First-principles data

CuCr₂O₇·2H₂O (space group #14)
functional: r2SCAN+rVV10
magnetic polarization J: 0.069 T

Ti₅GaSb₂ (space group #140)
functional: r²SCAN
shear modulus: 73.3 GPa
Young's modulus: 185 GPa
ν: 0.26
ρ_calc: 6.51 g/cc
hydrostatic bulk modulus: 127 GPa
A^U: 0.14

CaFeTeO₆ (space group #149)
functional: r2SCAN+U
electron density-of-states effective mass: 2.0 m0
effective density of states in the conduction band at room temperature: 6.9e+19 cm⁻³
gap to the next-higher conduction band in the same spin channel: 3.85 eV
exchange splitting between the conduction band minima of the two spin channels: 1.22 eV
m_h*: 4.2 m0
effective hole mass for density of states calculations: 3.1 m0

Mg₂NiRh (space group #123)
functional: r²SCAN
interband part of Im ε(ω) at a photon energy of 3 eV: 6.7
interband part of Im ε(ω) at a photon energy of 5 eV: 4.6

BaMgBiF (space group #129)
functional: r2SCAN+rVV10
Ba–F nearest-neighbor distance: 2.67 Å
Mg–Bi nearest-neighbor distance: 2.94 Å

Sc₁₀RuZn₃ (space group #194)
functional: r²SCAN
net spin moment: 0.12 Bohr magnetons per atom

C₁₈H₁₄FNO₂ (space group #2)
functional: r2SCAN + SOC
spin splitting of the valence band: 0.00 meV
valence-band spin-splitting coefficient α: 0.00 eV Å
conduction-band spin splitting: 0.00 meV
k-linear conduction-band spin-splitting coefficient: 0.00 eV Å

Sr5Cr3F19 (space group P1)
functional: r2SCAN+U shifted to the HSE06 gap
real part of the refractive index at 589 nm with the electric field 15° off the a axis: 1.52
n(589 nm) at 38° from c: 1.53
refractive index at 589 nm for light polarized at 48° to b: 1.53